We ran r2SCAN+rVV10 on ordered SrSn<sub>0.5</sub>Ge<sub>0.5</sub>Te<sub>2</sub> in P2/m and found that its shear modulus G is 25.8 GPa, its modulus of elasticity is 64.3 GPa, its Poisson coefficient is 0.24, its density is 5.45 g cm⁻³, its bulk modulus (K) is 41.9 GPa and its Ranganathan–Ostoja-Starzewski anisotropy index is 1.9.

When CrNi7 in P4/mmm is calculated with r2SCAN, the reflectivity (450 nm) is 71 %, the reflectivity (550 nm) is 70 %, the reflectivity (633 nm) is 71 % and the reflectivity (650 nm) is 71 %.

When Pd<sub>2</sub>RhMg<sub>6</sub> in P-3m1 is calculated with r2SCAN, the partial DOS of Rh 4d states at E<sub>F</sub> per eV and Rh atom is 0.57 and the partial DOS of Pd 4d states at E<sub>F</sub> per eV and Pd atom is 0.18.

When Cu<sub>5</sub>Ni in Cm is calculated with r2SCAN, the shortest Ni–Cu bond length is 2.49 Å and the smallest copper–copper separation d<sub>min</sub> is 2.50 Å.

We ran r2SCAN on BaCu in Pnma and found that its magnitude of the Cu quadrupole coupling constant is 24.2 MHz and its maximum copper nuclear quadrupole resonance (NQR) frequency is 13.2 MHz.

We ran r2SCAN on TiAg<sub>2</sub>I<sub>6</sub>O<sub>18</sub> in R-3 and found that its ratio of bulk modulus to shear modulus is 2.17, its longitudinal wave velocity is 3.22 km s⁻¹, its transverse sound velocity is 1.72 km s⁻¹, its mean acoustic wave velocity is 1.92 km s⁻¹, its Debye temp. is 235 K and its amorphous limit of the lattice thermal conductivity is 0.63 W/(m·K).

We ran r2SCAN on Ba<sub>2</sub>La<sub>3</sub>Cu<sub>2</sub>CmO<sub>10</sub> in Amm2 and found that its average volume per atom is 15.0 Å³ per atom.

We ran r2SCAN on Zn<sub>3</sub>RuSc<sub>2</sub> in R-3m and found that its avg. Bader vol. (Sc) is 11.8 Å3, its avg. Bader vol. (Ru) is 23.5 Å3 and its avg. Bader vol. (Zn) is 16.6 Å3.